First-principles data

formula & space group & functional & G-modulus [GPa] & Young's modulus [GPa] & Poisson's ratio & density ρ [g/cc] & K [GPa] & elastic anisotropy index Aᵁ & experiment \\
\hline
tetragonal VMoRu & P4/nmm & r²SCAN & 112 & 293 & 0.31 & 9.66 & 255 & 0.12 & - \\
orthorhombic Ba$_{4}$PtSi$_{3}$ & Pmm2 & r²SCAN & 14.7 & 38.5 & 0.31 & 5.43 & 32.6 & 0.58 & - \\
hcp Xe & P6$_{3}$/mmc & r2SCAN+rVV10 & 2.8 & 6.9 & 0.23 & 3.81 & 4.2 & 0.22 & Xe (fcc, Fm-3m): density = 3.66 g/cm³ (88 K); Xe (solid, Fm-3m): bulk modulus = 3.6 GPa (low-temperature solid) \\
orthorhombic La$_{2}$O$_{2}$(CO$_{3}$) & Ama2 & r²SCAN & 44.2 & 118 & 0.33 & 5.33 & 112 & 0.51 & - \\
orthorhombic Y$_{2}$CuGa$_{3}$ & Pmm2 & r²SCAN & 55.2 & 135 & 0.23 & 6.30 & 78.6 & 0.93 & - \\
Nb6RhSn & Pm-3 & r²SCAN & 73.0 & 194 & 0.33 & 9.08 & 187 & 0.24 & - \\
monoclinic BaFeCr$_{2}$O$_{8}$ & C2/m & r2SCAN+U & 24.4 & 62.1 & 0.27 & 3.87 & 36.5 & 1.4 & - \\
Cu3Co3Te2O16 & P1 & r2SCAN+U & 71.8 & 181 & 0.26 & 5.77 & 127 & 0.04 & - \\
monoclinic BaBiSb & P2$_{1}$/m & r2SCAN+rVV10 & 18.4 & 46.4 & 0.26 & 7.14 & 31.2 & 0.83 & - \\
tetragonal YbCr$_{2}$Si$_{2}$ & I4/mmm & r²SCAN & 63.5 & 153 & 0.21 & 6.54 & 86.3 & 0.47 & - \\
monoclinic Ti$_{3}$V$_{2}$N$_{4}$ & C2/m & r²SCAN & 164 & 406 & 0.24 & 5.58 & 256 & 0.32 & - \\
FeRh4Zn3 & Pmmm & r²SCAN & 85.5 & 224 & 0.31 & 10.3 & 199 & 0.62 & - \\
tetragonal MnFe$_{4}$SiB$_{2}$ & I4/mcm & r²SCAN & 127 & 317 & 0.24 & 6.90 & 207 & 0.19 & - \\
orthorhombic Ca$_{3}$Zn$_{4}$Ga$_{4}$ & Immm & r²SCAN & 29.6 & 74.9 & 0.27 & 4.88 & 47.7 & 2.4 & - \\
orthorhombic ScPtGaAl & Amm2 & r²SCAN & 61.7 & 159 & 0.29 & 8.20 & 125 & 0.72 & - \\
orthorhombic BaZnGa$_{2}$Ge & Imm2 & r²SCAN & 36.6 & 90.2 & 0.23 & 6.25 & 55.9 & 0.15 & - \\
BeCr2O4 & Pnma & r2SCAN+U & 127 & 321 & 0.26 & 4.63 & 221 & 0.04 & density = 4420 kg/m³ \\
triclinic MgNiP$_{2}$O$_{7}$ & P-1 & r2SCAN+U & 63.4 & 162 & 0.28 & 3.59 & 114 & 0.87 & - \\
rhombohedral SrZn$_{3}$(CO$_{3}$)$_{4}$ & R32 & r²SCAN & 27.9 & 77.5 & 0.39 & 4.12 & 110 & 1.2 & - \\
orthorhombic Pd$_{6}$Au$_{5}$Al & Immm & r²SCAN & 33.5 & 94.2 & 0.40 & 14.4 & 164 & 8.6 & - \\
tetragonal BaSnN$_{2}$ & I-42d & r²SCAN & 34.8 & 92.4 & 0.33 & 6.36 & 79.4 & 1.9 & - \\
tetragonal Sc$_{5}$ZrPd$_{4}$ & P4/mmm & r²SCAN & 41.9 & 111 & 0.32 & 6.47 & 104 & 0.05 & - \\
rhombohedral La$_{3}$Cu$_{7}$Zn$_{2}$ & R-3m & r²SCAN & 28.8 & 77.3 & 0.34 & 7.87 & 79.9 & 0.52 & - \\
trigonal Mg$_{3}$PtCu$_{2}$ & P-3m1 & r²SCAN & 36.6 & 97.1 & 0.33 & 7.15 & 93.5 & 4.8 & - \\